At the SOGGA11 level, the point defect Vac_Te⁰ in Ba₄BiTeO (Cmcm, No. 63) (28-atom supercell, referenced to the pure elements) (remark: doubtful: it includes the strain energy of another functional's geometry) shows a defect formation energy of 4.09 eV. At the GGA-PBEsol level, Co3Pd2 (P-6m2) shows an elastic constant C13 of 138.9 GPa, an elastic constant C33 of 374.3 GPa, an elastic constant C44 of 62.38 GPa, a largest spin moment on one atom of 2.025 μB and a Poisson's ratio (Hill average) of 0.332. At the HISS level, a sheet of Sn2O3 (C2/m) (2 layers) shows an electron affinity of 3.05 eV. At the rVV10 level, SnPtS₃Te (Cm, No. 8) shows a density of states within about 0.4 eV of the Fermi level of 0.232 states/eV per atom. According to GGA-PBEsol, the (100) face of VFePtPd (I4̄m2, No. 119) (t_film = 7.5 Å) (remark: doubtful) has a density of states within about 0.2 eV of the Fermi level of 0.972 states/eV per atom, a spin polarisation near the Fermi level of -59.63 % and a largest spin moment on one atom of 2.750 μB. According to r²SCAN+SOC, the (010) face of Sn₂Si₅C (Cm, No. 8) (t_film = 9.6 Å) has a density of states within about 0.2 eV of the Fermi level of 0.211 states/eV per atom. According to HSE06, Mg₄IrCu₂ (R3̄m, No. 166) (remark: doubtful: it includes the strain energy of another functional's geometry) has an energy of formation of -0.18 eV per atom. According to r²SCAN+D3(BJ), the point defect Sb_Se (site 8 of 9) in Nb₄MoSSe₉ (R3m, No. 160) (11.1% Sb substitution) (remark: doubtful) has a net spin moment of the cell of 2.453 μB. At the GGA-PBEsol level, MgZr₂N (R3m, No. 160) shows an elastic constant C13 of 60.69 GPa, an elastic constant C33 of 168.8 GPa, an elastic constant C44 of 38.80 GPa, a Poisson's ratio (Hill average) of 0.278, a longitudinal speed of sound in a polycrystal of 5.710 km/s and a transverse speed of sound in a polycrystal of 3.166 km/s. At the HSE06 level, the point defect N_O (site 1 of 3) in LaMoO₄F (lanthanum fluoride molybdate) (C2/m, No. 12) (1-in-16 replacement) (remark: doubtful) shows a calculated widest gap near the Fermi level of 2.426 eV. At the r²SCAN+rVV10+SOC level, the (10-10) surface of Ru4Pt (P63/mmc) (7.0 Å film) (remark: doubtful: it includes the strain energy of another functional's geometry) shows a surface energy of 3.15 J/m². According to GGA-PBEsol, the (110) surface of Ir5CoAl4 (P4/mmm) (8.4 Å film) has a calculated band gap of 0.00 eV.